First-principles data

amorphous MoO3 with 4.1 OH per nm² (a model of molybdenum's native oxide), inhibitor layer of butanal (bound by butanal → C4H8O*), 1.46 nm² cell by optB88-vdW//r2SCAN+rVV10 (remark: r2SCAN+rVV10 missed its lab check on layers' densities and losses; one patch of a glass that a learned potential made; some protons have moved; this layer may not form) -> differential reaction energy per molecule between coverages of 4.1 and 4.8 nm⁻² -0.64 eV, differential reaction energy per molecule between coverages of 4.8 and 5.5 nm⁻² 0.20 eV
Si(111), with one H on each top Si atom, ordered monolayer of the alkyne C6H10 (Si-H* + R-C≡CH → Si-CH=CHR*, R = butyl) by r2SCAN+rVV10 on rev-vdW-DF2 geometries (remark: not checked against measurements; a small difference, which magnifies errors) -> grafting energy per additional molecule between grafting densities of 3.13 and 3.91 nm⁻² (negative = favourable) -2.6 eV, grafting energy per additional molecule between grafting densities of 3.91 and 5.21 nm⁻² (negative = favourable) -1.5 eV
bare Mo(110), inhibitor layer of benzenethiol (bound by PhSH → C6H5* + S* + ½ H2), 1.54 nm² cell by RPBE//r2SCAN+rVV10 (remark: r2SCAN+rVV10 missed its lab check on layers' densities and losses; the first product reacted further; this form may be reached only by further steps) -> differential reaction energy per molecule between coverages of 0 and 0.7 nm⁻² -3.48 eV, differential reaction energy per molecule between coverages of 0.7 and 1.3 nm⁻² -3.37 eV, differential reaction energy per molecule between coverages of 1.3 and 2 nm⁻² -2.05 eV, differential reaction energy per molecule between coverages of 2 and 2.6 nm⁻² -1.10 eV
amorphous Si3N4 with 4.3 NH2 and 4.3 NH per nm², inhibitor layer of dichlorodimethylsilane (bound by SiMe2Cl2 + H* → SiC2H6Cl* + HCl), 1.16 nm² cell by optB88-vdW//r2SCAN+rVV10 (remark: r2SCAN+rVV10 missed its lab check on layers' densities and losses; one patch of a glass that a learned potential made; the slab has a lower form) -> differential reaction energy per molecule between coverages of 0 and 0.9 nm⁻² -0.33 eV, differential reaction energy per molecule between coverages of 0.9 and 1.7 nm⁻² -0.14 eV, differential reaction energy per molecule between coverages of 1.7 and 2.6 nm⁻² 0.11 eV, differential reaction energy per molecule between coverages of 2.6 and 3.4 nm⁻² 0.73 eV
bare TiN(100), inhibitor layer of chlorotrimethylsilane (bound by SiMe3Cl → SiC3H9* + Cl*), 1.78 nm² cell by RPBE//r2SCAN+rVV10 (remark: r2SCAN+rVV10 missed its lab check on layers' densities and losses; its electronic state is in doubt) -> differential reaction energy per molecule between coverages of 0 and 0.6 nm⁻² 0.31 eV, differential reaction energy per molecule between coverages of 0.6 and 1.1 nm⁻² 0.63 eV, differential reaction energy per molecule between coverages of 1.1 and 1.7 nm⁻² 1.21 eV, differential reaction energy per molecule between coverages of 1.7 and 2.2 nm⁻² 2.08 eV, differential reaction energy per molecule between coverages of 2.2 and 2.8 nm⁻² 4.83 eV
amorphous Al2O3 with 7.2 OH per nm², inhibitor layer of butylphosphonic acid (bound by BuPO3H2 + OH* → PC4H10O3* + H2O), 1.11 nm² cell by rev-vdW-DF2//r2SCAN+rVV10 (remark: r2SCAN+rVV10 missed its lab check on layers' densities and losses; one patch of a glass that a learned potential made; the slab has a lower form) -> differential reaction energy per molecule between coverages of 5.4 and 6.3 nm⁻² 3.86 eV
TiO2 (anatase, (101) surface, no adsorbates), ordered monolayer of the amine C4H11N (R-NH2 → RNH2*, R = butyl) by r2SCAN+rVV10 on rev-vdW-DF2 geometries (remark: not checked against measurements; a small difference, which magnifies errors) -> grafting energy per additional molecule between grafting densities of 2.58 and 3.45 nm⁻² (negative = favourable) -1.5 eV, grafting energy per additional molecule between grafting densities of 3.45 and 5.17 nm⁻² (negative = favourable) -1.3 eV
Ag(111) (clean surface), ordered monolayer of the phosphonic acid C12H27O3P (R-PO(OH)2 → RPO3H* + ½ H2, R = dodecyl) by r2SCAN+rVV10 on rev-vdW-DF2 geometries (remark: not checked against measurements; a small difference, which magnifies errors) -> grafting energy per additional molecule between grafting densities of 3.47 and 3.97 nm⁻² (negative = favourable) -2.6 eV, grafting energy per additional molecule between grafting densities of 3.97 and 4.63 nm⁻² (negative = favourable) -2.1 eV